Calculated properties

When SnCdPb2Se2S2 [#6] (under biaxial strain of -0.8% in the (100) plane) is calculated with DFT-r2SCAN, the longest distance from Pb to its first shell of neighbours is 3.153 Å and the strain normal to the (100) plane is 0.800 %.
When thallium lead iodide [#63] (under biaxial strain of +2.4% in the (001) plane) is calculated with DFT-r2SCAN, the longest distance from Pb to its first shell of neighbours is 3.281 Å and the strain normal to the (001) plane is -1.777 %.